r2SCAN run on Ca-Au-Sn compound Ca11Au4Sn9 (space group #65) finished: formation energy = -0.7 eV/atom
r2SCAN run on Sr-La-Au compound SrLa2Au3 (space group #65) finished: formation energy = -0.8 eV/atom
r2SCAN+rVV10 run on La6Sb3AsS2 (space group #12) finished: formation energy = -1.9 eV/atom
r2SCAN+rVV10 run on C8H4Cu3IN8 (space group #12) finished: formation energy = 0.1 eV/atom
r2SCAN run on Ag-Au-Zn compound Ag4Au3Zn (space group #12) finished: formation energy = -0.1 eV/atom
r2SCAN+rVV10 run on Ba3AlS4Br (space group #62) finished: formation energy = -2.3 eV/atom
r2SCAN+rVV10 run on RbEuAsS3 (space group #14) finished: formation energy = -1.4 eV/atom
r2SCAN+rVV10 run on Ba6BiSb2As (space group #14) finished: formation energy = -1.2 eV/atom
r2SCAN run on Na3Ce2ScS6 (sodium cerium scandium sulfide) (space group #12) finished: formation energy = -2.0 eV/atom
r2SCAN+rVV10 run on NaAs4O6Br (space group #62) finished: formation energy = -1.4 eV/atom
r2SCAN run on Mn6Ni16P7 (manganese nickel phosphide) (space group #225) finished: formation energy = -0.5 eV/atom
r2SCAN run on Fr2PbF8 (space group C2/m) finished: formation energy = -2.1 eV/atom
r2SCAN run on Ca2AgGe2 (space group P4/mbm) finished: formation energy = -0.5 eV/atom
r2SCAN run on Pr5C2Cl9 (space group #2) finished: formation energy = -2.2 eV/atom
r2SCAN run on SrPt6B4 (strontium platinum boride) (space group #164) finished: formation energy = -0.5 eV/atom
r2SCAN run on Fe-Rh-Pt compound FeRhPt2 (space group #123) finished: formation energy = -0.3 eV/atom
r2SCAN+rVV10 run on Na3AlBr6 (space group Cmc21) finished: formation energy = -1.5 eV/atom
r2SCAN run on Hf6CoPt2 (space group Amm2) finished: formation energy = -0.6 eV/atom
r2SCAN+rVV10 run on Ba6PSe2I3 (space group #12) finished: formation energy = -1.9 eV/atom
r2SCAN+rVV10 run on C14H8CuF4N4O4 (space group #2) finished: formation energy = -0.5 eV/atom
r2SCAN run on NbVNiIr (space group Pmmm) finished: formation energy = -0.4 eV/atom
r2SCAN+rVV10 run on Rb2CdPuS4 (rubidium cadmium plutonium sulfide) (space group #10) finished: formation energy = -1.4 eV/atom
r2SCAN run on Rb2SnTe3O12 (space group R-3m) finished: formation energy = -1.4 eV/atom
r2SCAN run on Ba2Pt3IrO12 (barium platinum iridium oxide) (space group #12) finished: formation energy = -1.2 eV/atom